SrAs₂O₆ (P6₃/mcm), (101̄1) surface plane, 5.9-Å-thick slab / HSE / mean nearest-neighbor separation: 1.811 Å / z_max − z_min of the slab's atomic positions: 5.682 Å / shortest interatomic contact: 1.636 Å
PdSe₂O₅ (C2/c), Cu-for-Pd substitution, 1 out of 4 / r2SCAN+rVV10 / calculated largest spacing between adjacent energy levels near the Fermi level: 1.068 eV / calculated energy separation between the highest filled and lowest empty states: 1.068 eV
calcium rhodium phosphide (CaRhP) (I4₁md), (110) surface plane, 10.2-Å-thick slab / HSE / density of states within about 0.2 eV of the Fermi energy: 0.235 states/eV per atom
MoSeTe (Pnnm), 2D slab, thickness of 2 layers / HSEsol / CBM depth below vacuum: 3.79 eV
zirconium monosulfide (P4/nmm), Pd-for-Zr substitution, 1 out of 16 / r²SCAN (remark: doubtful: the cells may differ in a second way, such as a distortion that only some of them made, so their differences needn't come from the stated change) / cell parameter a: 3.611 Å / lattice parameter c: 5.556 Å / mean distance between the dopant and its 6 nearest neighbours: 2.715 Å / change in average atomic volume: 0.630 %
Sc₂AgAl₂ intermetallic (P4/mbm), neutral native Al interstitial, 30-atom cell, chemical potentials of the pure elements / mBEEF (remark: doubtful: it includes the strain energy of another functional's geometry) / formation energy E_f: -0.18 eV
TiVCrMn intermetallic (P4mm) / r²SCAN / cell volume per atom: 12.6 A^3/atom
CoFe2Se4 (C2/m), (010) surface, 8.7 Å film / r²SCAN (remark: doubtful) / density of states within about 0.2 eV of the Fermi energy: 0.423 states/eV per atom / spin polarisation in the vicinity of the Fermi level: -5.27 % / maximum site-projected spin moment: 2.695 Bohr magnetons
InAt₃ (C2/m), Hg-for-In substitution, 1 out of 8 / r2SCAN+D3(BJ) / cell parameter a: 7.488 Å / lattice parameter c: 7.460 Å / mean distance between the dopant and its 6 nearest neighbours: 3.085 Å / change in average atomic volume: -1.044 %
cadmium zinc sulfide (CdZnS₂) (Cm), (010) surface plane, 5.9-Å-thick slab / HSE / surface energy γ: 0.45 J m⁻²
IrCo₁₄Ni intermetallic (P4/mmm), Au-for-Co substitution (site 5 of 5), 1 out of 28 / r2SCAN+rVV10 / density of states within about 0.4 eV of the Fermi energy: 0.819 states/eV per atom / spin polarisation in the vicinity of the Fermi level: -66.37 % / total spin magnetic moment of the cell: 53.84 Bohr magnetons / maximum site-projected spin moment: 2.031 Bohr magnetons
PdW₁₅ intermetallic (R3̄m), dopants on mutually distant sites / GGA-PBEsol / density of states within about 0.4 eV of the Fermi energy: 0.589 states/eV per atom